DFT results

According to r²SCAN+rVV10, Te-site As (next to 3 Ba, 2 Ca and 1 Sr) in monoclinic ordered Ba₀.₅Sr₀.₂₅Ca₀.₂₅Te in #10 (doped with 4.17% arsenic) has a net μ_spin per cell of 1 μ_B and a largest on-site spin moment of 0.597 μ_B. At the DFT-r2SCAN level, monoclinic Ca₃Mg₂Al₇ (1 0 0) in #12 (9.2 Å thick) shows a theoretical Eg of 0.00 eV. According to vdW-DF2, monoclinic PdAuBi₄ (0 1 0) in #14 (10.2 Å thick) (remark: doubtful: it includes the strain energy of another functional's geometry) has a surface energy of 0.37 J/m². At the PBEsol+DMFT level, a neutral vacant N site (site 4 of 6) in trigonal Cr₃HfTi₂N₆ in #156 (simulation box of 48 atoms) shows a maximum PM-phase persistent d-shell moment of 2.917 μ_B and a maximum instantaneous local moment of a d shell of 3.209 μ_B. At the DD-r²SCANH level, N-site Si (next to 2 Ge and 1 Hf) in monoclinic HfGeN₂O in #8 (substitution level 1/14) shows a theoretical widest band gap in the vicinity of the Fermi level of 3.021 eV, a theoretical occupied-unoccupied gap of 3.021 eV, a net μ_spin per cell of 1 μ_B and a largest on-site spin moment of 0.362 μ_B. According to DFT-HSE06, monoclinic ordered In₀.₇₅Ga₀.₂₅Sb₀.₇₅As₀.₂₅ in #6 (remark: doubtful: the gap is so narrow that the bands may be inverted) has a me* of 0.04 m_0. At the TASK level, orthorhombic ordered Ga₀.₂Al₀.₈P₀.₂Sb₀.₈ (1 0 0) in #44 (6.4 Å thick) shows a CBM depth below vacuum of 4.61 eV. At the r²SCAN+SOC level, monoclinic Ba₄Sr₃Ca₂ (0 1 0) in #12 (13.3 Å thick) shows an electronic density of states near the Fermi level (within about 0.2 eV) of 1.472 states/eV per atom. According to sX-LDA, tetragonal Ta₂VO₆ (1 0 0) in #136 (9.5 Å thick) (remark: not the ground state) has a theoretical Eg of 1.59 eV. According to PBEsol+SOC, Cr at a substitutional site in cubic copper in #225 (substitution level 1/27) has an electronic density of states near the Fermi level (within about 0.4 eV) of 0.326 states/eV per atom, a net μ_spin per cell of 3.841 μ_B, a largest on-site spin moment of 3.160 μ_B and a largest single-atom μ_orb (magnitude) of 0.015 μ_B. At the DFT-PBEsol level, O-site Br in rhombohedral iron(III) oxide in #167 (substitution level 1/24) shows an electronic density of states near the Fermi level (within about 0.4 eV) of 0.764 states/eV per atom, a spin polarization near EF of -68.69 % and a largest on-site spin moment of 0.923 μ_B. At the SevenNet-0+D3(BJ) (machine-learned potential) level, monoclinic ordered Hf₀.₅Zr₀.₅Mo₂O₈ in #6 shows a mean atomic volume of 18.4 A^3/atom. According to DFT-PBEsol, orthorhombic HfRuSi in #62 has a lowest zone-centre optic mode frequency (negative when imaginary) of 89.70 cm⁻¹. According to DFT-r2SCAN, the neutral Xe interstitial in triclinic Cs₂GeSe₄ in #2 (28-atom host supercell, chemical potentials taken from the elemental phases) has a defect formation energy of 1.31 eV. According to DFT-PBEsol, a neutral vacant Ir site (site 2 of 3) in tetragonal ordered YIr₂Ge₀.₅Si₁.₅ in #115 (30-atom host supercell, chemical potentials taken from the elemental phases) has a defect formation energy of 2.50 eV. At the PET-OMat-S (machine-learned potential) level, a neutral Ni vacancy in YbNi4P2 in P42/mnm (28-atom cell, from the pure elements) shows a defect formation energy of 1.32 eV. According to DFT-HSE06, a neutral La-on-Ba antisite in Ba2LaRuO6 in P-1 (30-atom cell) (remark: not the ground state; doubtful) has a theoretical widest band gap in the vicinity of the Fermi level of 0.928 eV. At the B3LYP level, tetragonal CsNaSb in #139 (remark: doubtful) shows a theoretical widest band gap in the vicinity of the Fermi level of 0.878 eV and a theoretical occupied-unoccupied gap of 0.878 eV. According to DFT-r2SCAN, orthorhombic CaCuPd₃Zn₂ in #42 has an electronic density of states near the Fermi level (within about 0.4 eV) of 0.338 states/eV per atom and a ΔE_mix vs. I4/mmm CaCu₄Zn₂ and I4/mmm CaPd₄Zn₂ of -35.07 meV/atom. According to SCAN, the neutral H interstitial in tetragonal lithium hexafluorostannate in #136 (36-atom host supercell, chemical potentials taken from the elemental phases) (remark: doubtful: it includes the strain energy of another functional's geometry) has a defect formation energy of 2.11 eV. According to MACE-MPA-0 (machine-learned potential), tetragonal TiMo₂ in #139 has a Voigt–Reuss–Hill shear modulus of 76.71 GPa, an E_VRH of 206.6 GPa, an elastic stiffness constant C11 of 395.2 GPa, an elastic stiffness constant C12 of 114.3 GPa, an elastic stiffness constant C13 of 150.5 GPa and an elastic stiffness constant C33 of 397.7 GPa. According to AM05, orthorhombic La₂ZrO₅ in #63 has a theoretical widest band gap in the vicinity of the Fermi level of 3.811 eV and a theoretical occupied-unoccupied gap of 3.811 eV. At the DFT-HSE06 level, tetragonal Y₅NiAu₄ (1 0 1) in #123 (6.9 Å thick) shows an electronic density of states near the Fermi level (within about 0.2 eV) of 0.525 states/eV per atom. At the TM level, a (10-10) film of MgLaPd2Ge2 (about 8 Å thick (on the ordered crystal's own axes), with Ni for the outermost Pd) shows an electronic density of states near the Fermi level (within about 0.2 eV) of 0.541 states/eV per atom. According to r²SCAN+D3(BJ), Cu2PtC6N8H6 in P-3m1 has a unit-cell edge length a of 7.721 Å and a c lattice constant of 5.735 Å. At the r²SCAN+rVV10 level, Mo-site Fe in alpha-molybdenum(VI) oxide in #62 (doped with 12.5% iron) (remark: doubtful) shows a largest on-site spin moment of 1.732 μ_B. According to DFT-r2SCAN, Se-site Sb (site 4 of 4) in monoclinic MgPb₇Se₈ in #12 (doped with 12.5% antimony) has a unit-cell edge length a of 28.48 Å, a length of lattice vector b of 4.290 Å, a c lattice constant of 7.551 Å, a mean distance between the dopant and its 6 nearest neighbours of 3.077 Å and a per-atom volume change ΔV/V0 of 1.067 %. At the DFT-HSE06 level, monoclinic ordered KI₁.₅Br₀.₅ in #12 (remark: doubtful: it includes the strain energy of another functional's geometry) shows a ΔE_mix vs. C2/m KBr₂ and C2/m KI₂ of 60.89 meV/atom. At the DFT-PBEsol level, a neutral vacant Pd site in tetragonal RhPd₂Cu₅ in #139 (32-atom host supercell, chemical potentials taken from the elemental phases) shows a defect formation energy of 1.51 eV. According to rev-vdW-DF2, neutral Ti on the Pt site in tetragonal Ti₂Pt₂InSb in #122 (simulation box of 24 atoms) has a net μ_spin per cell of 3.949 μ_B and a largest on-site spin moment of 1.159 μ_B. According to BEEF-vdW, Si-site Pb in tetragonal Nb₅Cu₄Si₄ in #87 (substitution level 1/12) has an electronic density of states near the Fermi level (within about 0.4 eV) of 0.356 states/eV per atom. At the r²SCAN+SOC level, Pd substituting for Au (next to 3 Au) in Ba2Au3Ge in Pmm2 (4.17% Pd) shows an electronic density of states near the Fermi level (within about 0.4 eV) of 0.494 states/eV per atom.